Q: What does rev-vdW-DF2 give for the reaction PtF6* → PtF5* + F* on Si-terminated PtSi(011) (axes b < a < c) precovered with 5.1 F per nm² (slab cell with a surface area of 1.58 nm²) (remark: the barrier may be too high, as the path starts above the reactants' lowest state; the surface itself rearranges; the layer rearranges into a higher form than its reference, and a lower one may exist; a lower path, on which other bonds change too, may exist; further bonds break past the saddle)?
A: The transition-state Pt–F bond length for the bond being broken is 2.50 Å, the magnitude of the imaginary vibrational wavenumber at the saddle point, slab kept rigid is 36 cm-1, the Bader charge on the adsorbate in the transition state (net) is -1.92 e and the ZPE correction to the forward barrier is -0.04 eV.